Relaxed structures from a DFT study of these cases:
- the reaction Co* + en(g) → Co(en)* (en = ethylenediamine) at the added Co atom (originally bonded to 4 Cl) on CoCl2(10-14) with one added CoCl2 unit
- the reaction Co(en)* + 2 Cl* → CoCl2(en)(g) (en = ethylenediamine) at the added Co atom (originally bonded to 4 Cl) on CoCl2(10-14) with one added CoCl2 unit
- the reaction Co* + 2 Cl* → CoCl2(g) at the added Co atom (originally bonded to 4 Cl) on CoCl2(10-14) with one added CoCl2 unit
- the reaction Co* + 2 Cl* + en(g) → CoCl2(en)(g) (en = ethylenediamine) at the added Co atom (originally bonded to 4 Cl) on CoCl2(10-14) with one added CoCl2 unit
- the etch reaction CoCl2(s) + en(g) → CoCl2(en)(g) (en = ethylenediamine) of bulk CoCl2 (R-3m)
- the added Co atom (originally bonded to 4 Cl) carrying 1 en (en = ethylenediamine) on CoCl2(10-14) with one added CoCl2 unit

They can include metastable forms and reference structures, such as a clean host or a free molecule. Learned potentials proposed many of the starting structures, and made any amorphous part.

A slab (C2Cl50Co25H8N2, net moment 75 μB), relaxed in r2SCAN+rVV10 with the first 18 atoms held:
87
Lattice="12.6963 0 0 4.9352 11.6979 0 0 0 30" pbc="T T F"
Cl 12.586 0.162 6.004
Cl 2.826 2.115 6
Cl 5.766 4.064 6.002
Cl 8.706 6.013 6.003
Cl 11.646 7.96 6.004
Cl 14.584 9.909 6.005
Cl 7.898 0.851 6.411
Cl 10.836 2.801 6.411
Cl 13.774 4.753 6.413
Cl 4.016 6.702 6.414
Cl 6.955 8.65 6.414
Cl 9.894 10.598 6.411
Co 10.335 0.365 6.519
Co 13.272 2.317 6.518
Co 3.514 4.268 6.518
Co 6.454 6.216 6.52
Co 9.395 8.165 6.52
Co 12.332 10.114 6.519
Co 7.797 1.008 8.817
Co 10.735 2.955 8.815
Co 13.672 4.91 8.825
Co 3.904 6.867 8.836
Co 6.841 8.815 8.835
Co 9.786 10.763 8.818
Cl 10.203 0.57 8.859
Cl 5.412 1.415 8.867
Cl 13.139 2.522 8.856
Cl 8.351 3.362 8.858
Cl 3.377 4.48 8.854
Cl 11.292 5.306 8.866
Cl 6.306 6.435 8.857
Cl 14.225 7.261 8.897
Cl 9.247 8.381 8.853
Cl 4.457 9.224 8.909
Cl 12.194 10.324 8.854
Cl 7.395 11.163 8.889
Cl 7.735 1.112 11.25
Co 5.366 1.51 11.312
Cl 2.968 1.949 11.29
Cl 10.67 3.052 11.25
Co 8.288 3.464 11.296
Cl 5.89 3.898 11.311
Cl 13.605 4.991 11.276
Co 11.22 5.391 11.31
Cl 8.816 5.841 11.285
Cl 3.841 6.942 11.286
Cl 11.737 7.756 11.282
Cl 6.786 8.905 11.284
Co 4.38 9.315 11.345
Cl 9.741 10.855 11.255
Co 7.363 11.258 11.332
Co 14.149 7.341 11.358
Cl 14.677 9.688 11.422
Cl 4.985 11.679 11.461
Co 2.883 2.173 13.616
Co 8.703 6.037 13.625
Co 11.608 8.03 13.602
Cl 5.3 1.668 13.732
Cl 8.221 3.598 13.709
Co 5.799 4.073 13.663
Cl 11.103 5.531 13.731
Cl 4.295 9.376 13.75
Cl 10.261 0.52 13.766
Cl 13.971 7.439 13.806
Cl 7.405 11.44 13.761
Co 12.684 0.103 13.897
Co 14.567 9.816 13.885
Cl 12.235 10.202 13.966
Cl 13.302 2.392 14.094
Cl 3.544 4.303 14.194
Cl 6.467 6.229 14.194
Cl 9.373 8.183 14.183
H 5.862 10.596 15.844
Co 9.633 0.643 15.977
H 11.666 2.313 16.048
N 5.121 11.284 15.957
Cl 14.729 10.086 16.313
H 16.995 10.751 16.253
H 1.207 1.315 16.552
Cl 7.901 1.67 16.771
N 11.148 1.808 16.769
C 0.588 0.543 17.012
H 10.588 2.499 17.262
C 12.098 1.172 17.713
H 1.192 0.043 17.774
H 11.547 0.417 18.28
H 12.485 1.906 18.426

A slab (C2Cl50Co25H8N2, net moment 75 μB), relaxed in r2SCAN+rVV10 with the first 18 atoms held:
87
Lattice="12.6963 0 0 4.9352 11.6979 0 0 0 30" pbc="T T F"
Cl 12.586 0.162 6.004
Cl 2.826 2.115 6
Cl 5.766 4.064 6.002
Cl 8.706 6.013 6.003
Cl 11.646 7.96 6.004
Cl 14.584 9.909 6.005
Cl 7.898 0.851 6.411
Cl 10.836 2.801 6.411
Cl 13.774 4.753 6.413
Cl 4.016 6.702 6.414
Cl 6.955 8.65 6.414
Cl 9.894 10.598 6.411
Co 10.335 0.365 6.519
Co 13.272 2.317 6.518
Co 3.514 4.268 6.518
Co 6.454 6.216 6.52
Co 9.395 8.165 6.52
Co 12.332 10.114 6.519
Co 7.796 1 8.818
Co 10.732 2.965 8.819
Co 13.666 4.925 8.835
Co 3.901 6.87 8.837
Co 6.845 8.808 8.822
Co 9.795 10.75 8.817
Cl 10.199 0.573 8.855
Cl 5.411 1.405 8.862
Cl 13.135 2.539 8.853
Cl 8.346 3.353 8.86
Cl 3.368 4.489 8.857
Cl 11.291 5.325 8.887
Cl 6.306 6.428 8.855
Cl 14.214 7.28 8.915
Cl 9.256 8.37 8.855
Cl 4.459 9.213 8.894
Cl 12.199 10.313 8.858
Cl 7.412 11.155 8.866
Cl 7.725 1.093 11.254
Co 5.345 1.501 11.302
Cl 2.948 1.94 11.287
Cl 10.669 3.047 11.254
Co 8.281 3.432 11.301
Cl 5.871 3.876 11.303
Cl 13.6 5.014 11.289
Co 11.214 5.403 11.332
Cl 8.805 5.809 11.253
Cl 3.851 6.959 11.288
Cl 6.798 8.898 11.264
Co 4.419 9.313 11.346
Cl 9.735 10.847 11.257
Co 7.363 11.249 11.309
Cl 4.98 11.695 11.279
Co 14.152 7.384 11.359
Cl 14.736 9.739 11.443
Cl 11.747 7.771 11.456
Co 12.565 0.216 13.603
Co 2.812 2.131 13.624
Co 8.624 5.985 13.572
Cl 5.245 1.624 13.725
Cl 8.166 3.568 13.708
Co 5.746 4.035 13.654
Cl 7.279 11.414 13.732
Cl 11.038 5.451 13.764
Cl 14.098 7.491 13.775
Cl 4.427 9.494 13.782
Co 11.613 7.887 13.882
Co 14.712 9.868 13.893
Cl 10.316 0.474 13.974
Cl 9.259 8.17 13.968
Cl 12.238 10.292 13.952
Cl 13.27 2.343 14.181
Cl 3.499 4.265 14.189
Cl 6.405 6.196 14.18
H 12.233 6.716 16.021
N 11.92 7.683 15.965
H 9.947 9.601 16.013
Co 12.735 11.035 16.093
H 12.741 8.241 16.212
Cl 14.609 9.775 16.341
Cl 7.599 1.419 16.663
H 10.014 7.222 16.681
C 10.839 7.881 16.953
C 10.308 9.298 16.995
N 11.335 10.278 17.422
H 9.458 9.31 17.683
H 10.886 11.163 17.654
H 11.182 7.586 17.953
H 11.784 9.966 18.28

A slab (C2Cl50Co25H8N2, net moment 75 μB), relaxed in r2SCAN+rVV10 with the first 18 atoms held:
87
Lattice="12.6963 0 0 4.9352 11.6979 0 0 0 30" pbc="T T F"
Cl 12.586 0.162 6.004
Cl 2.826 2.115 6
Cl 5.766 4.064 6.002
Cl 8.706 6.013 6.003
Cl 11.646 7.96 6.004
Cl 14.584 9.909 6.005
Cl 7.898 0.851 6.411
Cl 10.836 2.801 6.411
Cl 13.774 4.753 6.413
Cl 4.016 6.702 6.414
Cl 6.955 8.65 6.414
Cl 9.894 10.598 6.411
Co 10.335 0.365 6.519
Co 13.272 2.317 6.518
Co 3.514 4.268 6.518
Co 6.454 6.216 6.52
Co 9.395 8.165 6.52
Co 12.332 10.114 6.519
Co 7.797 1.004 8.818
Co 10.733 2.954 8.819
Co 13.667 4.921 8.827
Co 3.907 6.864 8.843
Co 6.841 8.814 8.825
Co 9.796 10.753 8.819
Cl 10.198 0.569 8.857
Cl 5.415 1.409 8.864
Cl 13.135 2.53 8.853
Cl 8.349 3.357 8.864
Cl 3.372 4.483 8.855
Cl 11.284 5.308 8.874
Cl 6.309 6.431 8.856
Cl 14.228 7.272 8.911
Cl 9.251 8.375 8.853
Cl 4.455 9.212 8.907
Cl 12.201 10.32 8.857
Cl 7.414 11.161 8.869
Cl 0.041 0.003 11.285
Cl 7.732 1.105 11.265
Co 5.357 1.504 11.304
Cl 2.96 1.95 11.291
Cl 10.66 3.046 11.264
Co 8.283 3.45 11.302
Cl 5.882 3.89 11.286
Cl 13.597 4.992 11.272
Co 11.214 5.393 11.318
Cl 8.803 5.829 11.289
Cl 3.852 6.948 11.299
Cl 11.736 7.765 11.299
Cl 6.802 8.906 11.266
Cl 9.742 10.854 11.261
Co 7.365 11.256 11.311
Co 14.154 7.356 11.368
Co 4.405 9.314 11.36
Cl 14.719 9.703 11.5
Co 12.579 0.177 13.614
Co 2.799 2.139 13.626
Co 5.73 4.114 13.61
Co 8.681 6.065 13.619
Co 11.628 7.986 13.633
Cl 5.259 1.663 13.725
Cl 8.173 3.609 13.73
Cl 11.078 5.526 13.737
Cl 7.295 11.425 13.727
Cl 13.986 7.401 13.777
Cl 4.434 9.486 13.768
Cl 10.319 0.444 14.016
Co 14.655 9.798 14.005
Cl 12.274 10.163 14.056
Cl 13.254 2.322 14.196
Cl 3.494 4.282 14.171
Cl 6.435 6.246 14.164
Cl 9.379 8.198 14.174
H 7.807 1.355 15.389
H 10.246 1.362 16.263
Cl 14.9 9.453 16.345
H 11.754 11.226 16.275
C 7.5 1.472 16.43
H 6.59 2.077 16.44
H 8.78 3.16 16.797
N 7.272 0.113 16.973
N 9.816 1.322 17.186
C 8.599 2.167 17.216
Co 14.055 11.127 17.579
H 6.677 0.141 17.796
H 10.498 1.645 17.864
H 8.305 2.282 18.262
Cl 13.968 10.892 19.732

A slab (C2Cl50Co25H8N2, net moment 75 μB), relaxed in r2SCAN+rVV10 with the first 18 atoms held:
87
Lattice="12.6963 0 0 4.9352 11.6979 0 0 0 30" pbc="T T F"
Cl 12.586 0.162 6.004
Cl 2.826 2.115 6
Cl 5.766 4.064 6.002
Cl 8.706 6.013 6.003
Cl 11.646 7.96 6.004
Cl 14.584 9.909 6.005
Cl 7.898 0.851 6.411
Cl 10.836 2.801 6.411
Cl 13.774 4.753 6.413
Cl 4.016 6.702 6.414
Cl 6.955 8.65 6.414
Cl 9.894 10.598 6.411
Co 10.335 0.365 6.519
Co 13.272 2.317 6.518
Co 3.514 4.268 6.518
Co 6.454 6.216 6.52
Co 9.395 8.165 6.52
Co 12.332 10.114 6.519
Co 7.784 1.028 8.828
Co 10.718 2.974 8.833
Co 13.657 4.914 8.82
Co 3.92 6.846 8.821
Co 6.862 8.794 8.822
Co 9.795 10.761 8.823
Cl 10.183 0.59 8.856
Cl 5.408 1.425 8.887
Cl 13.121 2.532 8.853
Cl 8.33 3.385 8.889
Cl 3.375 4.471 8.854
Cl 11.271 5.321 8.898
Cl 6.325 6.411 8.86
Cl 14.231 7.26 8.865
Cl 9.265 8.37 8.856
Cl 4.476 9.2 8.863
Cl 12.196 10.338 8.854
Cl 7.413 11.15 8.864
Cl 7.717 1.12 11.279
Co 5.326 1.518 11.337
Cl 2.91 1.907 11.267
Cl 10.649 3.059 11.277
Co 8.246 3.511 11.309
Cl 13.61 5.001 11.252
Cl 3.858 6.945 11.255
Co 14.181 7.345 11.304
Cl 11.8 7.814 11.307
Cl 6.799 8.887 11.258
Co 4.423 9.285 11.298
Cl 14.717 9.739 11.296
Cl 9.736 10.852 11.264
Co 7.35 11.227 11.304
Cl 4.936 11.667 11.289
Co 11.226 5.422 11.356
Cl 5.87 3.87 11.464
Cl 8.854 5.831 11.496
Co 12.632 0.144 13.624
Co 2.759 2.181 13.586
Co 11.646 7.977 13.645
Co 14.616 9.871 13.63
Cl 14.119 7.499 13.727
Cl 4.339 9.419 13.725
Cl 7.239 11.374 13.724
Cl 5.128 1.594 13.768
Cl 8.222 3.497 13.781
Cl 11.27 5.582 13.764
Co 5.668 4.095 13.925
Cl 3.328 4.358 13.949
Co 8.771 5.991 14.003
Cl 6.449 6.283 14.015
Cl 9.437 8.256 14.143
Cl 10.363 0.344 14.172
Cl 13.224 2.299 14.196
Cl 12.391 10.127 14.251
H 7.067 1.164 15.418
H 8.679 1.046 15.568
N 7.841 1.393 16.039
Co 7.935 3.452 16.293
Cl 5.692 3.766 16.329
Cl 9.062 5.415 16.334
C 7.675 0.74 17.346
H 12.836 11.369 17.304
H 6.63 0.852 17.643
H 9.622 1.323 18.042
C 8.579 1.443 18.343
N 8.273 2.888 18.308
H 9.007 3.437 18.743
H 7.413 3.086 18.81
H 8.463 1.013 19.341
